{"formula": "Ta₂ZrWC₂", "sg": "#156", "xc": "DFT (PBEsol)", "min. optical phonon freq. at Γ (imag. as negative) [cm^-1]": 68.26}
{"formula": "Rb₂AcBiS₄", "sg": "#10", "case": "P = 4 GPa", "xc": "DFT (PBEsol)", "remark": "without LO-TO splitting", "maximum zone-center phonon frequency (no LO-TO splitting) [cm^-1]": 271}